Relaxed structures from a DFT study of these cases:
- an O vacancy with added H near the interface of monoclinic HfO2(001) on amorphous SiO2
- an O vacancy near the interface of monoclinic HfO2(001) on amorphous SiO2

They can include metastable forms and reference structures, such as a clean host or a free molecule. Learned potentials proposed many of the starting structures, and made any amorphous part.

A periodic cell (HHf50O177Si39, charge +2, net moment 1 μB), relaxed in r2SCAN:
267
Lattice="11.4649 0 0 0.1224 11.5557 0 0 0 26.6217" pbc="T T T"
O 0.522 4.072 0.033
O 10.473 1.834 0.079
O 2.877 8.634 0.076
O 7.929 8.849 0.105
O 3.429 11.307 0.076
O 1.175 6.72 0.201
O 6.102 4.149 0.276
O 2.763 2.281 0.492
O 0.582 9.299 0.492
O 7.44 0.253 0.604
O 9.651 5.28 0.554
Hf 5.668 11.399 0.639
O 5.465 6.994 0.741
Hf 3.551 6.774 0.911
Hf 9.985 9.018 0.95
Hf 0.762 2.233 1.192
Hf 7.718 4.505 1.196
Hf 9.108 0.797 1.373
Hf 4.688 3.183 1.351
Hf 2.39 10.093 1.526
Hf 0.123 5.58 1.565
O 3.578 4.899 1.737
Hf 6.812 8 1.657
O 1.167 0.308 1.759
O 8.278 2.702 1.784
O 5.823 9.73 1.869
O 10.623 7.359 1.992
O 5.454 1.454 2.352
O 7.736 6.17 2.445
O 10.111 10.7 2.384
O 0.897 3.771 2.527
O 3.271 8.353 2.557
O 10.795 1.755 2.723
O 8.599 8.681 2.706
O 6.274 4.04 2.799
O 1.648 6.276 2.831
O 3.827 10.968 2.773
O 3.52 2.854 3.216
O 10.324 5.126 3.241
O 8.125 0.571 3.27
O 1.228 9.738 3.265
O 5.879 7.59 3.488
Hf 0.193 0.002 3.622
Hf 7.119 2.303 3.645
Hf 2.606 4.622 3.668
Hf 9.479 6.975 3.678
Hf 4.814 9.353 3.723
Hf 3.956 1.056 3.998
Hf 10.841 3.358 4.124
Hf 6.302 5.696 4.139
Hf 1.753 7.937 4.106
Hf 8.647 10.312 4.065
O 1.914 0.799 4.392
O 6.633 10.05 4.442
O 8.834 3.044 4.494
O 4.302 5.408 4.461
O 11.205 7.577 4.554
O 5.846 1.319 5.026
O 10.525 10.551 5.035
O 1.289 3.64 5.091
O 8.2 5.934 5.105
O 3.627 8.251 5.153
O 11.125 1.473 5.328
O 8.915 8.396 5.349
O 4.346 10.726 5.343
O 6.574 3.787 5.369
O 2.041 6.079 5.417
O 3.575 2.049 5.892
O 1.346 8.972 5.933
O 8.261 11.309 5.926
O 10.481 4.381 5.962
O 5.939 6.595 6.048
Hf 1.576 1.744 6.247
Hf 8.46 4.068 6.308
Hf 3.913 6.372 6.345
Hf 10.822 8.648 6.298
Hf 6.258 10.975 6.268
Hf 9.876 0.444 6.677
Hf 5.301 2.746 6.678
Hf 0.763 5.059 6.748
Hf 3.088 9.665 6.721
Hf 7.679 7.362 6.75
O 2.094 11.449 7.026
O 8.95 2.262 7.143
O 4.337 4.535 7.119
O 6.684 9.132 7.088
O 11.294 6.855 7.205
O 10.854 10.31 7.631
O 6.201 1.065 7.66
O 1.631 3.361 7.707
O 8.554 5.662 7.761
O 3.979 7.967 7.762
O 4.757 10.539 7.927
O 0.068 1.33 7.952
O 6.98 3.639 7.985
O 2.422 5.929 8.044
O 9.336 8.223 7.988
O 8.821 0.133 8.534
O 4.249 2.432 8.524
O 2.007 9.326 8.548
O 11.134 4.709 8.649
O 6.648 7.046 8.687
Hf 1.06 11.133 8.848
Hf 7.881 1.901 8.894
Hf 3.3 4.202 8.915
Hf 5.639 8.818 8.915
Hf 10.226 6.522 8.973
Hf 4.68 0.605 9.267
Hf 0.119 2.882 9.349
Hf 9.368 9.872 9.303
Hf 7.049 5.203 9.385
Hf 2.465 7.562 9.421
O 2.672 0.288 9.645
O 7.378 9.544 9.71
O 5.045 4.901 9.845
O 9.61 2.529 9.911
O 0.49 7.119 9.907
O 11.246 10.132 10.188
O 6.563 0.846 10.258
O 1.96 3.22 10.309
O 8.91 5.464 10.425
O 4.393 7.731 10.397
O 0.424 1.019 10.544
O 7.3 3.322 10.55
O 5.109 10.215 10.51
O 2.789 5.598 10.646
O 9.651 7.967 10.627
O 4.28 1.629 11.068
O 8.948 10.94 11.14
O 2.075 8.707 11.201
Hf 2.292 1.165 11.522
O 11.214 3.945 11.462
O 6.646 6.126 11.481
Hf 9.162 3.655 11.64
Hf 4.669 5.897 11.627
Hf 7.035 10.454 11.578
Hf 0.102 8.252 11.694
Hf 6.093 2.195 11.793
Hf 10.73 11.54 11.822
Hf 1.586 4.561 11.928
Hf 3.858 9.401 11.914
Hf 8.422 7.067 11.983
O 2.978 11.066 12.286
O 7.471 8.702 12.352
O 4.954 3.855 12.514
O 1.237 6.651 12.685
O 11.012 9.837 12.68
O 9.616 1.675 12.791
O 2.478 2.862 12.839
O 7.179 0.665 12.865
O 3.883 7.589 12.988
O 0.696 0.639 13.134
O 7.591 3.074 13.058
O 9.192 5.085 13.109
O 10.273 7.243 13.136
O 5.438 10.47 13.074
O 3.135 5.285 13.319
O 4.737 1.566 13.587
Si 8.223 1.69 13.646
Si 3.94 3.071 13.558
Si 2.589 6.791 13.618
H 0.61 4.3 14.079
Si 5.015 0.018 14.234
Si 9.777 6.098 14.219
O 1.565 9.774 14.265
Si 0.828 11.261 14.45
O 8.414 6.836 14.746
O 3.9 10.986 15.043
O 10.767 11.031 15.015
O 3.794 3.43 15.081
O 2.21 7.356 15.082
O 8.183 1.657 15.264
O 6.123 0.22 15.375
O 10.569 5.482 15.501
Si 1.572 8.775 15.563
O 1.517 0.375 15.704
O 8.938 9.215 15.828
O 11.483 8.668 15.999
Si 8.386 7.719 16.12
Si 10.387 9.883 16.101
Si 6.867 1.365 16.23
Si 2.906 11.094 16.303
O 5.968 2.716 16.389
Si 4.567 3.546 16.492
O 6.887 7.709 16.624
O 4.749 5.134 16.711
O 2.445 9.567 16.683
Si 10.501 5.856 17.146
O 9.321 6.961 17.209
O 3.463 0.303 17.532
O 0.465 6.482 17.521
O 10.435 10.553 17.545
O 3.533 2.948 17.565
O 7.201 0.784 17.695
O 4.62 7.686 17.688
O 6.352 9.911 17.82
Si 6.101 8.329 17.892
Si 4.338 6.099 17.953
O 10.223 4.685 18.256
O 2.809 5.897 18.349
Si 3.118 1.636 18.404
O 1.547 1.597 18.745
Si 7.069 11.072 18.707
Si 1.379 6.386 18.862
Si 10.14 10.656 19.127
O 5.278 5.595 19.156
O 6.663 7.817 19.327
O 8.524 10.672 19.316
O 1.462 7.811 19.584
O 10.744 0.432 19.66
O 4.045 1.663 19.704
Si 10.841 4.422 19.786
O 0.727 5.306 19.861
O 10.827 9.397 19.882
O 6.002 11.32 19.886
Si 0.473 1.475 19.962
O 11.199 2.892 20.068
Si 6.252 6.457 20.105
O 7.539 5.561 20.399
Si 0.811 8.968 20.485
O 1.876 10.199 20.476
Si 4.9 0.745 20.715
O 9.882 4.856 21.01
O 1.3 1.049 21.307
O 5.946 1.686 21.493
O 5.446 6.78 21.475
Si 8.416 5.024 21.641
O 3.895 11.532 21.623
Si 2.284 11.256 21.656
O 5.252 4.154 21.942
O 0.611 8.493 22.023
O 7.791 3.602 22.174
Si 6.294 2.985 22.366
Si 5.037 5.643 22.549
O 8.364 6.16 22.816
O 3.541 5.775 23.075
O 1.778 10.591 23.067
Si 0.782 9.32 23.404
O 6.003 5.761 23.845
O 6.053 2.467 23.893
O 10.806 9.802 23.937
Si 7.374 6.553 24.055
O 10.107 0.684 24.303
O 1.67 4.708 24.343
O 7.078 8.116 24.288
O 11.231 2.968 24.389
Si 3.195 5.155 24.537
O 8.287 10.36 24.463
O 3.517 1.4 24.563
O 1.337 8.359 24.58
O 10.651 5.468 24.756
Si 9.809 10.741 24.773
Si 4.789 2.409 24.875
O 4.096 3.857 24.924
Si 0.303 4.347 25.044
Si 11.073 1.596 25.177
Si 7.266 9.394 25.277
O 8.084 5.988 25.417
O 1.105 1.052 25.656
O 3.455 6.21 25.679
O 5.937 10.195 25.689
Si 9.658 6.189 25.799
Si 2.739 1.073 25.951
O 10.113 7.702 26
Si 1.378 8.2 26.177
O 5.196 1.808 26.35
O 9.965 10.756 26.397

A periodic cell (HHf50O177Si39, net moment 1 μB), relaxed in r2SCAN:
267
Lattice="11.4649 0 0 0.1224 11.5557 0 0 0 26.6217" pbc="T T T"
O 0.525 4.089 0.037
O 10.471 1.848 0.086
O 2.866 8.653 0.071
O 7.92 8.856 0.104
O 3.429 11.323 0.08
O 1.175 6.729 0.204
O 6.1 4.169 0.275
O 2.75 2.3 0.488
O 9.635 5.29 0.542
O 0.568 9.308 0.501
O 7.436 0.266 0.6
O 5.453 7.021 0.727
Hf 5.662 11.418 0.658
Hf 3.542 6.788 0.908
Hf 9.97 9.03 0.965
Hf 0.754 2.244 1.212
Hf 7.711 4.514 1.211
Hf 9.098 0.812 1.392
Hf 4.684 3.201 1.365
Hf 2.381 10.106 1.541
Hf 0.111 5.591 1.581
O 3.57 4.916 1.726
Hf 6.797 8.012 1.67
O 1.162 0.325 1.761
O 8.272 2.712 1.783
O 5.813 9.748 1.866
O 10.604 7.367 1.986
O 5.439 1.46 2.341
O 7.719 6.182 2.442
O 10.099 10.709 2.382
O 0.882 3.782 2.534
O 3.259 8.36 2.55
O 10.782 1.763 2.729
O 8.586 8.691 2.707
O 6.258 4.043 2.797
O 1.633 6.284 2.833
O 3.816 10.979 2.778
O 3.511 2.872 3.213
O 10.31 5.14 3.239
O 8.112 0.585 3.272
O 1.217 9.754 3.263
O 5.86 7.604 3.481
Hf 0.18 0.019 3.645
Hf 7.106 2.319 3.669
Hf 2.589 4.638 3.69
Hf 9.463 6.991 3.698
Hf 4.801 9.371 3.74
Hf 3.936 1.073 4.019
Hf 10.824 3.372 4.149
Hf 1.74 7.951 4.121
Hf 8.63 10.325 4.088
Hf 6.287 5.707 4.155
O 1.897 0.815 4.395
O 6.615 10.064 4.44
O 8.818 3.062 4.488
O 4.286 5.421 4.454
O 11.191 7.594 4.547
O 5.831 1.34 5.021
O 10.511 10.575 5.034
O 1.278 3.662 5.093
O 8.187 5.954 5.098
O 3.614 8.276 5.147
O 11.112 1.493 5.335
O 8.906 8.416 5.347
O 4.334 10.75 5.344
O 6.559 3.806 5.363
O 2.031 6.103 5.416
O 3.556 2.063 5.892
O 1.328 8.993 5.92
O 8.243 11.314 5.929
O 10.464 4.388 5.967
O 5.919 6.613 6.034
Hf 1.554 1.764 6.279
Hf 8.437 4.068 6.339
Hf 10.806 8.662 6.32
Hf 6.238 10.992 6.293
Hf 3.894 6.38 6.367
Hf 9.851 0.467 6.713
Hf 5.283 2.772 6.706
Hf 3.07 9.682 6.737
Hf 0.74 5.086 6.775
Hf 7.658 7.377 6.768
O 2.085 11.469 7.027
O 8.903 2.257 7.124
O 4.311 4.551 7.113
O 6.673 9.156 7.085
O 11.275 6.881 7.198
O 10.837 10.316 7.636
O 6.165 1.073 7.656
O 1.611 3.376 7.71
O 8.539 5.675 7.747
O 3.961 7.981 7.752
O 4.736 10.544 7.932
O 0.056 1.336 7.955
O 6.956 3.653 7.972
O 2.407 5.942 8.046
O 9.314 8.234 7.99
O 4.225 2.459 8.524
O 1.979 9.336 8.523
O 8.801 0.138 8.55
O 11.14 4.755 8.636
O 6.621 7.073 8.65
Hf 5.622 8.833 8.933
Hf 1.041 11.152 8.868
Hf 7.845 1.908 8.954
Hf 3.272 4.225 8.961
Hf 10.193 6.545 9.015
Hf 4.665 0.631 9.287
Hf 9.35 9.87 9.335
Hf 0.112 2.929 9.381
Hf 7.046 5.232 9.398
Hf 2.457 7.581 9.435
O 2.652 0.293 9.651
O 7.366 9.532 9.729
O 9.588 2.603 9.792
O 5.004 4.969 9.817
O 0.481 7.138 9.898
O 11.236 10.147 10.197
O 6.533 0.807 10.251
O 1.965 3.236 10.327
O 8.896 5.508 10.402
O 4.374 7.749 10.379
O 7.177 3.44 10.521
O 5.105 10.222 10.521
O 0.403 1.031 10.553
O 9.637 7.989 10.639
O 2.74 5.607 10.677
O 4.276 1.649 11.06
O 2.082 8.79 11.147
O 8.948 10.934 11.153
O 11.195 3.878 11.364
Hf 2.289 1.212 11.523
O 6.628 6.16 11.48
Hf 9.083 3.544 11.6
Hf 4.661 5.889 11.631
Hf 7.047 10.415 11.621
Hf 0.098 8.273 11.682
Hf 6.153 2.18 11.8
Hf 10.727 11.545 11.848
Hf 3.843 9.432 11.905
Hf 1.48 4.624 12.008
Hf 8.458 7.002 12.084
O 2.993 11.115 12.298
O 7.518 8.691 12.407
O 4.96 3.879 12.504
O 1.361 6.809 12.634
O 11.02 9.85 12.711
O 9.63 1.648 12.846
O 2.46 2.906 12.85
O 7.198 0.594 12.923
O 9.118 5.024 13.013
O 10.399 7.125 12.991
O 3.951 7.625 12.989
O 5.431 10.457 13.09
O 0.704 0.66 13.152
O 7.539 3.038 13.151
O 3.13 5.314 13.357
Si 3.945 3.085 13.526
O 4.748 1.574 13.566
H 11.473 5.04 13.589
Si 2.651 6.843 13.618
Si 8.221 1.655 13.671
Si 10.12 5.811 14.056
Si 5.022 0.037 14.216
O 1.595 9.806 14.283
Si 0.844 11.286 14.464
O 8.68 6.774 14.589
O 3.899 11.03 15.039
O 10.795 11.037 15.045
O 3.819 3.391 15.07
O 2.278 7.392 15.096
O 8.205 1.61 15.299
O 6.1 0.221 15.396
O 10.495 5.281 15.6
Si 1.618 8.798 15.568
O 1.521 0.398 15.733
O 8.991 9.165 15.744
Si 8.493 7.626 15.948
O 11.539 8.668 16.023
Si 10.407 9.851 16.082
Si 6.88 1.345 16.239
Si 2.921 11.12 16.302
O 5.991 2.704 16.424
O 6.965 7.663 16.447
Si 4.588 3.529 16.469
O 4.76 5.122 16.671
O 2.483 9.592 16.698
Si 10.454 5.782 17.151
O 9.321 6.939 17.176
O 3.478 0.319 17.545
O 0.426 6.42 17.533
O 10.393 10.497 17.544
O 3.555 2.968 17.571
O 4.718 7.649 17.62
O 7.206 0.75 17.705
Si 6.232 8.238 17.767
O 6.46 9.828 17.802
Si 4.355 6.086 17.906
O 10.179 4.668 18.336
O 2.821 5.946 18.311
Si 3.136 1.657 18.402
Si 7.091 11.027 18.695
O 1.565 1.633 18.754
Si 1.368 6.354 18.84
O 5.266 5.542 19.124
Si 10.143 10.638 19.122
O 6.781 7.679 19.202
O 8.534 10.679 19.365
O 10.774 0.415 19.623
O 1.43 7.771 19.591
O 4.058 1.669 19.711
Si 10.853 4.404 19.82
O 5.986 11.279 19.85
O 0.769 5.251 19.858
O 10.828 9.394 19.905
Si 0.486 1.466 19.957
Si 6.292 6.381 20.034
O 11.194 2.868 20.119
O 7.548 5.452 20.373
Si 0.81 8.942 20.487
O 1.895 10.158 20.476
Si 4.917 0.724 20.692
O 9.917 4.848 21.068
O 1.312 1.015 21.296
O 5.492 6.746 21.408
O 5.973 1.658 21.477
Si 8.428 4.997 21.645
Si 2.301 11.227 21.642
O 3.912 11.511 21.607
O 5.266 4.133 21.933
O 0.611 8.481 22.033
O 7.804 3.581 22.206
Si 6.302 2.959 22.361
Si 5.055 5.639 22.508
O 8.349 6.176 22.777
O 3.558 5.783 23.04
O 1.799 10.573 23.06
Si 0.781 9.321 23.405
O 6.004 5.784 23.813
O 6.04 2.441 23.882
O 10.809 9.832 23.922
Si 7.375 6.577 24.03
O 10.1 0.705 24.311
O 1.678 4.73 24.334
O 7.074 8.138 24.274
O 11.245 2.981 24.397
Si 3.207 5.179 24.515
O 8.289 10.368 24.461
O 3.502 1.416 24.567
O 1.319 8.364 24.588
O 10.66 5.482 24.755
Si 9.809 10.756 24.776
Si 4.779 2.419 24.874
O 4.107 3.877 24.888
Si 0.316 4.365 25.051
Si 11.073 1.609 25.188
Si 7.261 9.41 25.282
O 8.092 6.005 25.378
O 1.1 1.046 25.65
O 3.46 6.233 25.658
O 5.936 10.217 25.686
Si 9.658 6.204 25.793
Si 2.731 1.085 25.96
O 10.109 7.718 25.994
Si 1.365 8.212 26.189
O 5.187 1.832 26.349
O 9.966 10.763 26.395

A periodic cell (HHf50O177Si39, charge -1), relaxed in r2SCAN:
267
Lattice="11.4649 0 0 0.1224 11.5557 0 0 0 26.6217" pbc="T T T"
O 10.504 1.828 0.112
O 0.546 4.079 0.062
O 2.873 8.644 0.101
O 7.934 8.804 0.095
O 3.456 11.32 0.087
O 1.159 6.742 0.208
O 6.171 4.165 0.304
O 2.789 2.294 0.511
O 9.656 5.306 0.513
O 0.584 9.318 0.529
O 7.462 0.236 0.618
Hf 5.689 11.39 0.669
O 5.422 7.011 0.786
Hf 3.509 6.778 0.994
Hf 9.986 9.019 0.982
Hf 0.787 2.234 1.235
Hf 7.773 4.493 1.249
Hf 9.124 0.789 1.411
Hf 4.737 3.192 1.388
Hf 0.127 5.587 1.594
Hf 2.403 10.102 1.564
Hf 6.804 7.99 1.678
O 1.189 0.316 1.777
O 8.313 2.687 1.806
O 3.604 4.883 1.752
O 5.84 9.733 1.883
O 10.616 7.355 1.997
O 5.471 1.442 2.359
O 10.129 10.692 2.399
O 0.905 3.778 2.55
O 7.742 6.173 2.453
O 3.28 8.361 2.581
O 10.811 1.75 2.744
O 8.6 8.682 2.715
O 6.295 4.021 2.822
O 1.687 6.285 2.812
O 3.847 10.969 2.792
O 3.548 2.858 3.237
O 10.319 5.124 3.235
O 8.139 0.566 3.286
O 1.248 9.749 3.296
O 5.894 7.596 3.509
Hf 0.199 0.009 3.671
Hf 7.131 2.296 3.697
Hf 2.613 4.619 3.707
Hf 9.476 6.984 3.716
Hf 4.827 9.359 3.765
Hf 3.961 1.057 4.04
Hf 8.652 10.307 4.109
Hf 10.844 3.356 4.168
Hf 6.306 5.693 4.179
Hf 1.76 7.94 4.154
O 1.922 0.804 4.403
O 8.839 3.041 4.508
O 4.306 5.416 4.459
O 11.211 7.589 4.549
O 6.637 10.06 4.453
O 5.855 1.324 5.043
O 1.297 3.644 5.098
O 8.208 5.939 5.107
O 10.535 10.559 5.053
O 3.637 8.264 5.168
O 11.132 1.477 5.346
O 6.584 3.791 5.388
O 2.045 6.086 5.413
O 8.923 8.401 5.358
O 4.356 10.733 5.363
O 3.58 2.035 5.911
O 8.262 11.306 5.934
O 10.48 4.369 5.971
O 1.353 8.948 5.973
O 5.935 6.583 6.056
Hf 1.575 1.743 6.296
Hf 6.26 10.977 6.317
Hf 8.456 4.056 6.366
Hf 3.905 6.372 6.388
Hf 10.819 8.634 6.351
Hf 9.872 0.438 6.74
Hf 5.301 2.756 6.73
Hf 0.753 5.068 6.796
Hf 7.672 7.359 6.793
Hf 3.098 9.667 6.777
O 2.102 11.447 7.039
O 4.316 4.529 7.103
O 6.674 9.133 7.082
O 8.938 2.252 7.159
O 11.255 6.842 7.189
O 6.191 1.053 7.683
O 1.626 3.348 7.699
O 10.861 10.287 7.655
O 8.542 5.66 7.751
O 3.984 7.96 7.77
O 4.76 10.543 7.946
O 0.067 1.298 7.958
O 6.98 3.628 8.006
O 2.414 5.927 8.046
O 9.319 8.217 8.005
O 8.799 0.108 8.533
O 4.264 2.453 8.537
O 11.153 4.722 8.644
O 2.058 9.357 8.607
O 6.658 7.064 8.682
Hf 1.081 11.148 8.909
Hf 7.851 1.896 8.969
Hf 3.305 4.222 8.971
Hf 5.645 8.835 8.954
Hf 10.178 6.526 9.051
Hf 4.676 0.622 9.326
Hf 0.119 2.884 9.373
Hf 9.372 9.853 9.362
Hf 7.062 5.213 9.456
Hf 2.43 7.554 9.486
O 2.683 0.334 9.661
O 7.367 9.589 9.698
O 5.033 4.966 9.8
O 0.466 7.196 9.825
O 9.59 2.451 9.887
O 11.266 10.142 10.206
O 6.531 0.871 10.328
O 1.989 3.219 10.281
O 8.951 5.363 10.352
O 4.403 7.777 10.399
O 5.092 10.227 10.535
O 0.47 1.017 10.565
O 7.271 3.315 10.584
O 2.768 5.648 10.667
O 9.646 7.936 10.679
O 4.26 1.708 11.066
O 8.973 10.98 11.117
O 11.214 3.763 11.281
O 2.075 8.561 11.317
O 6.686 6.133 11.455
Hf 2.33 1.226 11.603
Hf 9.156 3.649 11.616
Hf 4.676 6.018 11.607
Hf 7.04 10.502 11.597
Hf 11.467 8.252 11.716
Hf 10.625 0.024 11.838
Hf 1.454 4.576 11.93
Hf 6.007 2.189 11.972
Hf 3.871 9.363 11.969
O 2.978 11.061 12.234
O 7.536 8.806 12.344
Hf 8.355 7.061 12.416
O 5.009 3.989 12.484
O 0.634 6.338 12.478
O 11.01 9.895 12.702
O 9.662 1.687 12.814
O 7.273 0.648 12.892
O 2.51 2.987 12.871
O 9.563 5.092 12.957
O 4.249 7.588 13.028
O 7.645 3.1 13.108
O 5.46 10.404 13.094
O 0.712 0.727 13.177
O 3.168 5.36 13.31
O 10.252 7.4 13.299
Si 3.761 3.809 13.526
O 4.898 1.463 13.582
H 0.345 4.445 13.603
Si 10.897 5.828 13.632
Si 8.274 1.7 13.665
O 1.585 9.906 14.222
Si 5.205 11.547 14.239
O 7.838 6.877 14.319
Si 3.749 6.796 14.511
Si 0.822 11.343 14.487
O 2.22 7.454 14.8
O 4.031 3.563 15.046
O 3.948 10.974 15.064
O 10.767 11.064 15.061
O 8.225 1.615 15.287
O 10.929 5.625 15.287
O 6.203 0.073 15.416
Si 1.573 8.786 15.403
O 8.92 9.074 15.462
Si 8.212 7.606 15.688
O 1.542 0.404 15.752
O 11.486 8.633 15.818
Si 10.31 9.749 15.92
Si 6.924 1.249 16.234
Si 2.911 11.038 16.277
O 6.011 2.579 16.462
Si 4.664 3.473 16.512
O 6.853 7.793 16.517
O 2.409 9.517 16.611
O 9.133 6.749 16.73
Si 10.486 5.89 16.83
O 4.935 4.97 17.028
O 3.483 2.815 17.389
O 10.179 10.228 17.452
O 3.437 0.166 17.585
O 0.202 6.715 17.576
O 7.279 0.689 17.715
O 4.599 7.646 17.653
Si 6.091 8.28 17.818
O 10.234 4.642 17.923
O 6.283 9.871 17.892
O 2.625 5.932 18.016
Si 4.219 6.091 17.956
Si 3.084 1.57 18.313
O 1.512 1.587 18.644
Si 1.257 6.379 18.738
Si 7.053 11.016 18.734
Si 10.069 10.494 19.025
O 6.628 7.707 19.253
O 10.725 0.303 19.401
O 4.818 5.762 19.424
O 8.48 10.572 19.391
Si 10.741 4.356 19.474
O 4.002 1.696 19.626
O 0.668 5.173 19.646
O 1.466 7.676 19.669
Si 0.366 1.416 19.772
O 11.02 2.805 19.821
O 10.81 9.302 19.85
O 5.986 11.36 19.902
Si 6.085 6.462 20.12
O 7.289 5.413 20.283
O 1.839 10.127 20.437
Si 0.786 8.885 20.475
Si 4.826 0.778 20.66
O 9.731 4.83 20.67
O 1.143 1 21.163
Si 8.325 4.977 21.438
O 3.665 0.019 21.54
O 5.816 1.729 21.496
O 5.527 6.864 21.595
Si 2.183 11.256 21.562
O 5.234 4.206 22.007
O 0.58 8.478 22.039
O 7.77 3.563 22.081
Si 6.262 3.001 22.356
Si 5.067 5.7 22.622
O 8.329 6.141 22.607
O 1.706 10.63 23.006
O 3.576 5.84 23.159
Si 0.753 9.34 23.396
O 6.09 2.469 23.89
O 6.065 5.784 23.891
Si 7.456 6.575 23.932
O 10.771 9.807 23.927
O 7.165 8.141 24.209
O 10.131 0.694 24.332
O 11.221 2.985 24.429
O 1.75 4.606 24.367
O 8.281 10.401 24.493
O 3.552 1.434 24.589
Si 3.239 5.156 24.597
O 1.341 8.429 24.598
O 10.783 5.525 24.758
Si 9.81 10.754 24.797
Si 4.842 2.422 24.901
O 4.188 3.887 24.958
Si 0.36 4.344 25.073
Si 11.095 1.603 25.211
O 8.218 6.01 25.245
Si 7.282 9.379 25.274
O 1.137 1.065 25.654
O 5.95 10.165 25.703
O 3.428 6.202 25.75
Si 9.733 6.224 25.764
Si 2.77 1.093 25.974
O 10.164 7.741 25.992
Si 1.371 8.227 26.199
O 5.247 1.821 26.369
O 9.976 10.754 26.413
